Simulation summary

## melt-quenched amorphous InGaZnO4 (quench rate 270 K/ps), O atom (neighbours Zn at 1.86 Å (which has 3 O), Ga at 1.92 Å (4 O), Zn at 2.14 Å (5 O), In at 2.27 Å (5 O); 3.47 Å from the defect) at an O vacancy (charge +2; the missing O was bonded to 1 In and 2 Zn; nearest metals Zn at 2.6 Å, Zn at 2.7 Å, In at 3.1 Å, Zn at 3.5 Å and Ga at 3.6 Å)
HSE06 ΔSCF on r2SCAN geometries results
remark: not checked against measurements; a learned potential made the glass; includes a lasting rearrangement of the glass; without the cell's charged background, about 0.2 eV higher per unit of positive charge
XPS chemical shift ΔE_b of the O 1s level relative to its mean in the defect-free film: 1.03 eV

## non-crystalline SiO2 carrying 4.1 OH per nm² of surface, surface O atom (bonded to Si, and to Zr of the adsorbate; accepting an H bond from O; 0.2 Å below the adsorbate-free surface's top heavy atom) beside reacted ZrCp(NMe2)3 (turned into C11H24N3Zr (with H from the slab, on O)), coverage 0.69 × 10¹⁴ cm⁻²
r2SCAN+rVV10 results
remark: one small patch, and a learned potential made the glass; the surface is metastable, as it has a lower form; other products may be lower
length of the O–Si bond: 1.60 Å
distance from surface O to the bonded Zr atom of the adsorbate: 2.15 Å
H-bond distance as acceptor, measured to the H on the donor O: 1.76 Å